hydroxylated monoclinic HfO2(-111) surface (2.3 terminal OH/nm², 2.3 bridging OH/nm²), Ta atom (in C12H29N3Ta; bonded to 3 N, and to 2 O of the surface) of the adsorbed product of the step O-H* + Ta(NtBu)(NEt2)3 → O-Ta(NtBu)(NEt2)2* + HNEt2, coverage 0.76 per nm² by r2SCAN ΔSCF on r2SCAN+rVV10 geometries (remark: not checked against measurements; the product may have lower forms; less sure for a transition metal in a compound) -> core-level Ta 4f7/2 binding-energy shift (relative to Ta bonded to 4 N in gaseous Ta(NtBu)(NEt2)3) 1.19 eV, initial-state part of the Ta 4f7/2 shift (relative to Ta bonded to 4 N in gaseous Ta(NtBu)(NEt2)3) 2.16 eV, final-state (screening) part of the Ta 4f7/2 shift (relative to Ta bonded to 4 N in gaseous Ta(NtBu)(NEt2)3) -0.97 eV
non-crystalline Ta2O5 carrying 4.7 OH per nm² of surface, Ta atom (in C8H19N2Ta; bonded to 2 N, and to 2 O of the surface) of the adsorbed product of the step O-H* + O-Ta(NtBu)(NEt2)2* → (O)2Ta(NtBu)(NEt2)* + HNEt2 (earlier: Ta(NtBu)(NEt2)3 binds at O-H and loses NEt2 as HNEt2), coverage 0.79 per nm² by r2SCAN ΔSCF on r2SCAN+rVV10 geometries (remark: its lab check passed, but had no case like this; one small patch, and a learned potential made the glass; the surface is metastable, as it has a lower form; the product may have lower forms; less sure for a transition metal in a compound) -> core-level Ta 4f7/2 binding-energy shift (relative to the substrate's own line) -2.11 eV, initial-state part of the Ta 4f7/2 shift (relative to the substrate's own line) -2.22 eV, final-state (screening) part of the Ta 4f7/2 shift (relative to the substrate's own line) 0.11 eV
non-crystalline Al2O3 carrying 7.2 OH per nm² of surface, Ta atom (in C16H41N4Ta; bonded to 4 N, and to O of the surface) of reacted Ta(NtBu)(NEt2)3 (turned into C16H41N4Ta (with H2 from the slab, on O)), coverage 0.45 per nm² by r2SCAN ΔSCF on r2SCAN+rVV10 geometries (remark: not checked against measurements; one small patch, and a learned potential made the glass; the surface is metastable, as it has a lower form; other products may be lower; less sure for a transition metal in a compound) -> core-level Ta 4f7/2 binding-energy shift (relative to Ta bonded to 4 N in gaseous Ta(NtBu)(NEt2)3) 0.76 eV, initial-state part of the Ta 4f7/2 shift (relative to Ta bonded to 4 N in gaseous Ta(NtBu)(NEt2)3) 1.30 eV, final-state (screening) part of the Ta 4f7/2 shift (relative to Ta bonded to 4 N in gaseous Ta(NtBu)(NEt2)3) -0.54 eV
bare θ-TaN(0001), ending in Ta, surface Ta atom (bonded to 3 N, and to 2 Cl of the adsorbate; level with the adsorbate-free surface's top heavy atom) beside reacted MoO2Cl2 (split into ClMo (on Ta), 2 × O (on Ta) and Cl (on Ta)), coverage 1.12 per nm² by r2SCAN ΔSCF on r2SCAN+rVV10 geometries (remark: its lab check passed, but had no case like this; the surface is metastable, as it has a lower form; other products may be lower) -> core-level Ta 4f7/2 binding-energy shift (relative to the substrate's own line) -0.43 eV, initial-state part of the Ta 4f7/2 shift (relative to the substrate's own line) -0.05 eV, final-state (screening) part of the Ta 4f7/2 shift (relative to the substrate's own line) -0.38 eV
F-terminated α-cristobalite SiO2(101) (4.9 F/nm²), Ta atom (bonded to 5 Cl, and to F of the surface) of intact adsorbed TaCl5, coverage 0.61 per nm² by HSE06 ΔSCF on r2SCAN+rVV10 geometries (remark: not checked against measurements; less sure for a transition metal in a compound) -> core-level Ta 4f7/2 binding-energy shift (relative to Ta bonded to 5 Cl in gaseous TaCl5) -0.51 eV